| Crystal | System | Theory | Remark | Infrared intensity (per cell, field normal to the surface) [km/mol] |
|---|---|---|---|---|
| a-SiO$_2$ (4.1 OH/nm²) | band of the Si-O stretch of O bonded to Hf and Si (mixed with the symmetric Hf-O stretch of O bonded to Hf and Si; motion of the slab's own bonds; the higher in wavenumber of 2 such; one mode per cell) at the reacting site before the step (O)2HfCl2* + H2O → (O)2HfCl(OH)* + HCl (earlier: HfCl4 binds at O-H and loses Cl as HCl, then the grafted group loses Cl as HCl to another O-H), simulation cell of 1.5 nm² | rev-vdW-DF2 | not checked against measurements; one small patch, and a learned potential made the glass | 370 |
| NH$_2$/NH-terminated β-Si$_3$N$_4$(0001) (6.0 NH$_2$ nm⁻², 6.0 NH nm⁻²) | band of the rock of CH3 bonded to N (the highest in wavenumber of 3 such; 2 modes per cell) at the reacting site after the step N-H* + HfCp(NMe2)3 → N-Hf(C5H5)(NMe2)2* + HNMe2, simulation cell of 1.5 nm² | rev-vdW-DF2 | not checked against measurements; the product may have lower forms | 3.4 |
| adsorbate-free Si(111)-2×2 surface with adatoms | band of the scissor of AsH2 bonded to Si (one mode per cell) at the reacting site after the step AsH3(g) → AsH2* + H* (at an adatom and the nearest rest atom (bare Si and bare Si)), simulation cell of 1.5 nm² | rev-vdW-DF2 | not checked against measurements; the product may have lower forms | 1.5 |